DFT results

gas-phase dissociative ionization e⁻ + Ni(OH)(iPr-amd) → Ni(OH) + iPr-amd⁺ (rearranged) + 2 e⁻, iPr-amd: N,N'-diisopropylacetamidinato by r2SCAN-D4//ωB97X-D3(BJ) (remark: not checked against measurements) => thermodynamic threshold energy at 0 K 9.57 eV
PdCu in Pm-3m, [111] tensile deformation with full transverse and shear relaxation by r2SCAN meta-GGA (remark: past the first instability in r2SCAN) => Cu-Pd bond length (most elongated bond of this type) under a tensile strain of 25% 3.226 Å
a-InGaZnO (In:Ga:Zn = 2:1:2), O atom (bonded to 1 Ga and 3 Zn; 2.91 Å from the defect) at an O vacancy with one H 3.5 Å away (charge -1; as H on metal; the missing O was bonded to 1 In, 1 Ga and 1 Zn; the metals nearest to the vacant site are Zn at 1.7 Å, In at 1.9 Å, In at 2.4 Å, Zn at 3.3 Å and In at 3.4 Å) by r2SCAN meta-GGA (remark: such values missed their lab check; a learned potential made the glass; it may ionize in a larger cell; metals trap two of the electrons, and in HSE06 such forms are almost never as stable as charge +1) => electric quadrupole coupling constant C_Q of the O-17 nucleus -3.17 MHz, η (EFG) 0.62
reaction N2H4* → 2 NH2* on Ir(211) precovered with 1.6 (MeCp) per nm², cell cross-section 1.82 nm^2 by harmonic transition-state theory on optB88-vdW//rev-vdW-DF2 (remark: the same calculation in rev-vdW-DF2 missed its lab check on clean surfaces' barriers; any barrier to entering the layer is left out) => common logarithm of the reaction probability per surface collision from the gas phase at 300 °C, layer blocking not included 0.0
ZnO (wurtzite), Li content 16.7% and Ga content 16.7% of cation sites, 0 GPa, Zn32Li8Ga8O48 quasirandom supercell, single configuration by r2SCAN meta-GGA (remark: not checked against measurements) => electromechanical coupling coefficient k_t² 9.2 %
the reaction HfCp2N* → HfCpN* + (Cp)* on Hf/N-terminated HfN(100) by rev-vdW-DF2 (remark: this method puts whole depositions too far uphill; an adsorbate's ring lies on the surface, and has nearly left its metal) => surface reaction energy ΔE, each adsorbate in its own cell 0.08 eV
monoclinic As2Te3, bismuth on the arsenic site, Wyckoff letter i, multiplicity 4, bonded to 3 Te, mean bond length 2.67 Å by DD-RSH-CAM (remark: this method missed its lab check) => only stable charge state q 0.00 e
hydroxylated HfO2(-111) of the monoclinic phase, with 2.3 terminal and 2.3 bridging OH groups per nm², reaction O-H* + SnCl4 → O-SnCl3* + HCl (first ligand exchange), slab area 1.31 nm² per cell by HSE06-D3(BJ)//r2SCAN+rVV10 (remark: not checked against measurements) => adsorption energy E_ads of the reactant (negative = exothermic) -2.17 eV, energy of reaction ΔE_r (reactants and products both separated) -0.96 eV, reaction energy from separated reactants to separated products at the most favorable site found -1.10 eV, pre-desorption reaction energy E_rxn (vs. separated reactants) -1.62 eV, desorption energy of the gaseous byproduct 0.66 eV
AlSc in Pm-3m, vacancy-mediated potassium diffusion, Al-site substitutional–vacancy pair, vacancy also on the Al site by r2SCAN meta-GGA => net Bader charge of the K atom in the transition state 0.45 e, m_K at the TS 0 μ_B, relaxation volume ΔV_rel at the transition state 29.2 Å³, closest K-Sc contact in the saddle-point configuration 2.80 Å, closest K-Al contact in the saddle-point configuration 3.16 Å
O vacancy occupied by a single H atom in amorphous Al-Sn-Zn-O (Al:Sn:Zn = 1:2:4) by HISS (remark: a learned potential made the glass; not checked against measurements) => standard deviation among sites of the lowest single-hop barrier for hydrogen hopping from a metal to a hydroxyl, charge state +1 0.41 eV, spread (1σ) over sites in the smallest single-hop diffusion barrier of H among the cations, charge state +1 0.69 eV
vacancy on the Si site near the interface of SiO2 and relaxed Si0.5Ge0.5 (001), 4.9 Å into Si0.5Ge0.5 from interface 2, local environment 2 Ge + 2 Si by HSE06 hybrid DFT (remark: one site in one model; the defect moves or rebonds away from this site; its rebonding leaves an atom further out short of a bond) => net magnetic moment (spin only) in charge state -2 0.00 μ_B, shortest Si–Si internuclear distance across the vacancy with defect charge q = -2 2.36 Å
Ni2Si in Pnma, Li in solid solution, Δμ_i ≤ 0 and vacancy E_f ≥ 0 as the only bounds on the rich limits, no limits from other compounds by PBEsol on r2SCAN geometries (remark: not checked against measurements) => equilibrium activation energy for diffusion by the interstitial mechanism, relative to its most stable site (Ni-rich limit) 4.16 eV, equilibrium activation energy for diffusion by the interstitial mechanism, relative to its most stable site (Si-rich limit) 3.93 eV